First-principles data

* orthorhombic BePbF$_4$ (Pnma, orthorhombic), 0.5 GPa: HSE06@PBE calculated energy band gap 6.62 eV
* rhombohedral Mg$_2$HfSiO$_6$ (R3, rhombohedral): RPBE calculated energy band gap 5.00 eV
* tetragonal Sr$_2$CaTi$_2$O$_7$ (I4mm, tetragonal), +1.5% shear deformation between [001] and [110]: vdW-DF-C09 (remark: doubtful: the cells may differ in a second way, such as a distortion that only some of them made, so their differences needn't come from the stated change) calculated energy band gap 1.85 eV
* trigonal YInN$_2$ (P$\bar{3}$m1, trigonal): PW91 calculated energy band gap 0.83 eV
* tetragonal Ca$_3$PbF$_8$ (P4/mmm, tetragonal): DFT-LDA calculated energy band gap 4.49 eV
* hexagonal FeHI (P6$_3$/mmc, hexagonal): DFT (PBE) (remark: not the ground state) calculated energy band gap 0.00 eV
* orthorhombic Ga$_2$AlAs$_3$ (Imm2, orthorhombic): SCAN calculated energy band gap 0.95 eV
* tetragonal KScZr$_2$O$_6$ (P4/mmm, tetragonal): HSE06 hybrid DFT calculated energy band gap 3.07 eV